Within CCSD(T)//ωB97X-D3(BJ), the gas-phase dissociative electron attachment e⁻ + GeH3(SMe) → GeH2(SMe)⁻ + H (remark: not checked against measurements) is found to have a thermochemical threshold at 0 K of 1.46 eV.

Within ωB97X-D3(BJ), the transition state for the gas-phase ligand-exchange reaction HfCl4 + SiH2I2 → HfCl3I + SiH2ClI (singlet reaction channel) is found to have a magnitude of the imaginary wavenumber of 115 cm^-1 and a q_Hirshfeld (first reactant fragment) of -0.06 e.

C_i at the fcc Cu asymmetric Σ75 (3 -4 0)/(2 -11 10) GB (52.2° misorientation) (ML-potential energy ranking 37 of 70 (1 = lowest energy), solute loading 1.04 atoms per nm²) was studied in r²SCAN (remark: may depend on the cell's size), where its minimum C-Cu distance equals 1.98 Å, its net atomic charge of the C solute from Bader analysis equals -0.97 e and its V_Vor of solute C equals 8.1 Å^3.

Within HSE, a substitutional Rh impurity at the Zr site in baddeleyite (ZrO2) (total spin moment of 1 μB in the -4 charge state and 0 μB in the -5 charge state, with a metastable structure in the -5 charge state) (remark: one charge is never the lowest (negative U); it has rearranged away from the named sites) is found to have an offset ΔQ of the potential energy curve minima for charge states -4 and -5 of 8.72 amu^½ Å and a largest atom displacement on changing charge state, -4/-5 of 0.76 Å.

the 90° H-T (head-to-tail) DW with wall plane (011) in Zr0.75Hf0.25O2 (Pca2_1, No. 29) (a twin that exchanges b and c, by the operation (-a,c,b), cations ordered with one Hf in each 12-atom cell) was studied in r2SCAN+rVV10 (remark: not checked against measurements), where its calculated Eg (of a single domain, on the supercell's k-mesh) equals 4.46 eV, its calculated Eg (with the walls, on the supercell's k-mesh) equals 4.08 eV, its VBM shift relative to a single domain equals 0.09 eV, its ΔE_CBM (vs. single domain) equals -0.29 eV and its size of the potential step across the wall equals 0.34 eV.

Within r2SCAN+rVV10 on rev-vdW-DF2 geometries, an ordered monolayer of the aminosilane C16H21NSi (O-H* + R-SiMe2(NMe2) → O-SiMe2R* + HNMe2, R = biphenyl-4-yl) on hydroxylated (0001) surface of α-Al2O3 with a bridging OH coverage of 15.3 per nm² (packing density 2.04 molecules/nm², 2 per supercell) (remark: not checked against measurements) is found to have an energy of reaction per attached molecule starting from the unfunctionalised substrate and the gas (negative if downhill) of -0.98 eV.

Within r2SCAN molecular dynamics, one impact of a neutral 25 eV Ar atom on amorphous SiO2 with 1.4 free OH per nm² (incident along the normal, on a line that passes 0.34 Å from O 0.6 Å below the top and 1.46 Å from Si 1.2 Å below the top, slab at 0 K, depths below the host's highest atom, negative above it) (remark: the total energy wasn't well conserved; one trajectory, not a mean; a learned potential made the glass) is found to have a kinetic energy of the substrate at t = 1.2 fs of 0.00 eV, a kinetic energy of the substrate at t = 7.1 fs of 0.00 eV, a kinetic energy of the substrate at t = 13.1 fs of 0.09 eV, a kinetic energy of the substrate at t = 19.8 fs of 3.45 eV, a kinetic energy of the substrate at t = 21.3 fs of 5.62 eV and a kinetic energy of the substrate at t = 32 fs of 11.48 eV.

Within HSE06 (partly with r2SCAN force constants) + T-matrix and Boltzmann transport, S on Ge's site in diamond-cubic Ge [Fd-3m] (neutral, 1e20 defects/cm³) (remark: the same calculation in r2SCAN missed its lab check; rough, as its electronic state depends on the k-points; the force constants are rough) is found to have a phonon thermal conductivity kph at 300 K for a Casimir length of 20 nm of 6.88 W/m·K, a phonon thermal conductivity kph at 300 K for a Casimir length of 100 nm of 12.6 W/m·K and a phonon thermal conductivity kph at 300 K for a Casimir length of 1000 nm of 19.3 W/m·K.

A C atom (in C4H11NSi; bonded to 3 H and N; C-N 1.51 Å) of reacted SiMe3(NMe2) (split into C4H11NSi (on N and Si), H (on N) and CH3 (on Si)) on pristine (0001) facet of β-phase Si3N4 (adsorbed at an areal density of 0.67/nm²) was studied in r2SCAN ΔSCF on r2SCAN+rVV10 geometries (remark: its lab check passed, but had no case like this; the surface is metastable, as it has a lower form; other products may be lower), where its C 1s XPS peak position on a binding-energy scale zeroed at the adsorbate-free surface's vacuum level and calibrated with one measured line equals 291.82 eV.

thermal ALD of NbSi2 on Si-terminated NbSi2(10-12) from NbCp(CO)4, then Si3H8 (doses: 10 Pa for 2 s then 100 Pa for 10 s, with 5 s purges) was studied in a mean-field microkinetic model on optB88-vdW//rev-vdW-DF2 (worse than guessing on published processes) (remark: this model missed its lab check; the model has no sink for the precursor's carbon, so any that stays limits growth; saturation is unsure, as dense layers rebuild the surface; no growth of NbSi2, with solid SiC favoured; that may be false, as this functional puts deposition too far uphill), where its net GPC (Nb, 100 °C) equals 0.00 atoms/nm², its net GPC (Si, 100 °C) equals 0.00 atoms/nm², its net GPC (Nb, 200 °C) equals 0.00 atoms/nm², its net GPC (Si, 200 °C) equals 0.00 atoms/nm², its net GPC (Nb, 300 °C) equals 0.00 atoms/nm² and its net GPC (Si, 300 °C) equals 0.00 atoms/nm².

an O vacancy in a stack of amorphous Al2O3 between Mo(110) electrodes with 6.2 more O per nm² (5.9 Å from the electrode's outer plane at interface 2, in the amorphous Al2O3, at a site bonded to 3 Al, 8.9×10¹³ per cm²) was studied in r²SCAN (remark: one site in one model; unstable Bader basins), where its change in the electrode's Bader electron count caused by the defect equals 0.00.

Within r²SCAN, an O atom (bonded to 2 In and 1 Ga; to 3 In and 1 Ga without the defect; 2.80 Å from the defect) at interstitial H (charge -1; as H on metal; nearest metals In at 1.7 Å, Ga at 1.9 Å, Ga at 2.9 Å, In at 3.4 Å and In at 3.5 Å) in InGaZnO4 in the amorphous state (remark: such values missed their lab check; a learned potential made the glass; usually not the lowest form at this charge) is found to have a C_Q (e²qQ/h) of ¹⁷O of 4.59 MHz and a quadrupolar asymmetry parameter ηQ of 0.45.

Ba-doped antipolar orthorhombic Pbca HfO2 with 3.12% Ba on the cation sites and 1.56% charge-compensating O vacancies on the O sites (coherent with the (001) plane of the polar phase at 0% biaxial strain, in its own most stable orientation, one SQS supercell (Hf31BaO63)) was studied in r²SCAN (remark: not checked against measurements), where its energy above the polar Pca2_1 film equals -16.4 meV per formula unit.

gaseous Ru(CO)(NH3) (name: ammine(carbonyl)ruthenium) was studied in binary-encounter-Bethe (BEB) theory on Hartree-Fock orbitals with an ωB97M-V threshold (remark: not checked against measurements; Hartree-Fock's electronic state may differ from DFT's), where its maximum total electron-impact ionization cross section equals 12.9 Å² and its position of the maximum in the electron ionisation cross-section equals 76 eV.

Within HSE06 on r2SCAN geometries, InP (F-43m) with Mg on 3.7% of the In sites (7.3×10²⁰ cm⁻³) (periodic array of neutral dopants, at the undoped r2SCAN+rVV10 lattice, no spin-orbit coupling) (remark: not checked against measurements) is found to have a Fermi-surface band velocity as a fraction of the undoped band's, corrected for folding by the dopant superlattice of 0.97, a Fermi-surface spectral weight of the unfolded band of 98 %, a proportion of the band's wavefunction weight on Mg sites at E = EF of 0.4 % and a site-projected band weight at the Fermi surface (replaced atom, before doping) of 1.0 %.

cubic SnCuLi2 [F-43m] (after r2SCAN structural relaxation) was studied in HSE, where its G/A (ballistic) across (001) equals 0.665 ×10¹⁵ S/m², its G/A (ballistic) across (110) equals 0.667 ×10¹⁵ S/m² and its G/A (ballistic) across (111) equals 0.685 ×10¹⁵ S/m².

zinc blende GaN co-doped with 12.5% Ca and 12.5% Ti on the cation sites (cell and ions relaxed to zero stress, single Ga36Ca6Ti6N48 SQS cell) was studied in r²SCAN (remark: not checked against measurements; sensitive to the k-mesh or electronic state), where its ΔE relative to wurtzite equals 20.0 meV per formula unit.

Within PBEsol on r2SCAN geometries, substitutional Zr on the Ta site in amorphous Ta2N (mean value over the sites sampled) (remark: not checked against measurements; a learned potential made the glass; sites were chosen for an easy hop of the host's atom) is found to have a binding energy with an adjacent tantalum vacancy, positive when binding is favorable of 0.63 eV, an energy barrier for hopping into an adjacent Ta vacancy of 0.68 eV and a Q − Q_self for the vacancy hop, with Ta as the self-diffusing atom (barrier difference less binding) of -0.71 eV.

Within DLPNO-CCSD(T)/CBS//B3LYP-D4 plus ωB97M-V/SMD solvation, the reaction of H2O2 with SiH(SiH3)2(SiH2OH) in water to give H2O and SiH(SiH3)2(OSiH2OH) (un-ionized molecules at 1 M in pure water, without explicit solvation) (remark: checked against only a few measurements) is found to have a Gibbs free energy change for the reaction at 25 °C of -519.4 kJ mol⁻¹.

Within r2SCAN+rVV10, Sr-doped tetragonal (P42/nmc) Hf0.5Zr0.5O2 with Sr on 6.25% of cation sites and compensating vacancies on 3.12% of O sites (coherent with the (001) plane of the polar phase at -2% biaxial strain, in its own most stable orientation, one SQS supercell (Hf15Zr15Sr2O62)) (remark: the tetragonal cell is distorted, and is tetragonal only on average) is found to have a volume per cation of 33.32 Å^3 and an average in-plane stress (positive = tensile, negative = compressive) of -5.5 GPa.

Within GGA-PBEsol, Ag on Ni's site in MnP-type NiSi [Pnma] (remark: not checked against measurements) is found to have a lowest principal value of the force dipole tensor (positive when it dilates the crystal) of 8.7 eV, an intermediate eigenvalue of the elastic dipole tensor (positive for lattice expansion) of 10.7 eV and a largest principal value of the elastic dipole tensor (positive for lattice expansion) of 11.3 eV.

Within RPBE ΔSCF on r2SCAN+rVV10 geometries, an N atom (bonded to 2 C and Zr, and to Si of the surface; one of 3 alike) of intact adsorbed Zr(NEtMe)4 on clean CoSi2(111) surface with Si–Co–Si trilayer termination (adsorbed at an areal density of 0.91/nm²) (remark: not checked against measurements) is found to have a core-level N 1s binding-energy shift (relative to N bonded to 2 C and Zr in gaseous Zr(NEtMe)4, after adding the adsorbate-free surface's work function) of 1.27 eV.

Within GGA-PBEsol, perovskite SrHfO3 with 1 Hf vacancy and 2 O vacancies in 8 formula units (lowest arrangement found, stress-free, space group P1, pseudocubic axes a ≤ b ≤ c) (remark: the same calculation in PBEsol on the r2SCAN+rVV10 structure missed its lab check) is found to have an a-axis high-frequency permittivity ε∞ of 4.17, a b-axis optical permittivity of 4.15 and a high-frequency relative permittivity parallel to the c axis of 4.16.

Al adsorbed on free-standing monolayer 1T-PtS2 was studied in HSE (remark: the same atoms are lower as another defect; such sites, shapes and spins missed their lab check), where its total spin moment, charge state +2 equals 1 Bohr magnetons, its distance from Al to the nearest S atom, charge state q = +2 equals 2.42 Å, its vertical distance of Al above the outermost atomic plane, charge +2 equals 1.41 Å, its Bader (QTAIM) charge of the Al atom, q = +2 equals 1.61 e, its total spin moment, charge state +1 equals 0.0 Bohr magnetons and its distance from Al to the nearest S atom, charge state q = +1 equals 2.77 Å.

MoO2Cl2 on Si(110) terminated by one H atom per surface Si atom (undissociated, 0.80 molecules/nm²) was studied in r2SCAN+rVV10 (remark: at best metastable, as a reacted form is lower in r2SCAN+rVV10), where its adsorption-induced deformation energy of the surface equals 0.01 eV, its energy cost of distorting the adsorbate from its free geometry to its adsorbed geometry equals 0.01 eV, its interaction energy of the strained adsorbate and surface in the distortion/interaction analysis equals -0.37 eV, its non-local van der Waals contribution to the adsorption energy equals -0.24 eV, its ΔZPE_ads equals 0.01 eV and its highest harmonic wavenumber of the adsorbate equals 1030 cm^-1.

Within PBEsol ΔSCF on r2SCAN+rVV10 geometries, a Mo atom (bonded to 2 O and 2 Cl, and to N of the surface) of intact adsorbed MoO2Cl2 on clean c-TaN(100) with a distorted structure (adsorbed at an areal density of 0.65/nm²) (remark: its lab check passed, but had no case like this; the thin slab distorts; the surface is metastable, as it has a lower form; the slab is probably too thin, so it may be 0.4 eV off; its calibration, in a metal, may not carry over; less sure for a transition metal in a compound) is found to have an EB(Mo 3d5/2) (EF = 0, calibrated to one experimental line) of 228.59 eV.

Within optB88-vdW//rev-vdW-DF2, the reaction RhCp(CO)2* + H* → Rh(CO)2* + CpH* on Rh(111) precovered with 5.1 H per nm² (supercell area of 1.57 nm²) (remark: the same calculation in rev-vdW-DF2 missed its lab check on clean surfaces' barriers; only an estimate, as no saddle converged) is found to have an energy barrier measured from the isolated adsorbed reactants of 1.88 eV.

Within RPBE//rev-vdW-DF2, the WOF4 adsorbate on W(110) (remark: the same calculation in rev-vdW-DF2 missed its lab check on binding energies) is found to have a ΔG_ads (harmonic approximation, 200 °C, 10 Pa) of -0.09 eV, a ΔG_ads (harmonic approximation, 300 °C, 10 Pa) of 0.18 eV and a ΔG_ads (harmonic approximation, 400 °C, 10 Pa) of 0.45 eV.

the aqueous reaction of the HF2⁻ anion with Zn(OH)(H2O)2-OZn(OH)(H2O)2 (a model cluster for oxides of In, Ga, Zn or Sn, including IGZO and ITO) that breaks the Zn-O bond (3 additional explicit waters, etchant concentration 1 mol/L, via initial coordination of the entering group to the metal) was studied in B3LYP-D4/C-PCM (remark: this method missed its lab check; the metal has fewer neighbors than in many solids, so may react far more easily than its film; the metal may hold too few waters; ωB97M-V's barriers on metals are below measured ones; forms with a further bridge, which can be much lower, were left out), where its Gibbs free energy rise ΔG (25 °C, between the two barrier-defining points of ωB97M-V) equals 46.2 kJ mol⁻¹.

a silicon dangling bond back-bonded to three silicon atoms near the interface of HfO2 with Si(001) (0.6 Å into the Si from interface 1, the upper (001) face of Si against HfO2, total charge 0, reaction: Si• + H2O → Si-OH + H) was studied in r²SCAN (remark: one path at one site in one model; the released atom ends up bonded, not free; an end point may not be fully relaxed; more than one step, with one saddle converged; only H's modes are counted; not checked against measurements), where its ZPE correction to Ea,fwd with ordinary hydrogen (protium) equals -0.211 eV, its ZPE correction to the forward barrier (D) equals -0.149 eV, its zero-point contribution to the barrier of the back reaction with hydrogen equals -0.076 eV, its zero-point contribution to the barrier of the back reaction with deuterium equals -0.054 eV, its ZPE(final state) − ZPE(initial state), H isotope equals -0.135 eV and its ZPE correction to ΔE_rxn with D in place of H equals -0.095 eV.

Within rev-vdW-DF2//r2SCAN+rVV10, the reaction HBpin → C6H12BO2* + H* (by C-H scission; HBpin = pinacolborane) on bare Ru(0001) slab (surface cell area 1.01 nm²) (remark: not checked against measurements; other bonds change too) is found to have an adsorbed-product state energy with respect to the isolated reactants (with annealing of the surface) of -1.92 eV.

Within r2SCAN+rVV10, the reaction Ga* + 3 F* + HCl(g) → Ga vacancy + GaF2Cl(g) + HF(g) at a top Ga atom (originally bonded to 5 F) on GaF3 (amorphous) (1.39 nm² supercell) (remark: this method missed its lab check on which materials etch; one site of one small amorphous model) is found to have a ΔE_rxn per atom removed (overall reaction) of 2.69 eV.